Computed values

Ni13Cu3 (Amm2) by r²SCAN => net spin moment 0.55 μB/atom
Cu2F9PbTl3 (C2/m, No. 12) by r²SCAN => net spin moment 0.00 μB/atom
MgSc6Y (P-6m2, No. 187) by r²SCAN => net spin moment 0.66 μB/atom
ordered Zr0.2Ti0.8Mn (P4/mmm, No. 123) by r²SCAN => net spin moment 0.73 μB/atom
LaMnO6Sb (P312, No. 149) by r2SCAN+U => net spin moment 0.00 μB/atom
Ba2O6OsTl (C2/m, No. 12) by r²SCAN => net spin moment 0.00 μB/atom
CoCu2GeSe4 (Pmn2_1, No. 31) by r²SCAN => net spin moment 0.00 μB/atom
Fe4NiRh3 (I4/mmm, No. 139) by r²SCAN => net spin moment 2.09 μB/atom
Tl2PaNpSe4 (P2/m) by r2SCAN+rVV10 => net spin moment 0.00 μB/atom
Na2Pa2Te6Th (C2/m, No. 12) by r2SCAN+rVV10 => net spin moment 0.00 μB/atom
FeNaTe3V (P2_1/m, No. 11) by r²SCAN => net spin moment 0.27 μB/atom
HfSbTi (P4/nmm, No. 129) by r²SCAN => net spin moment 0.00 μB/atom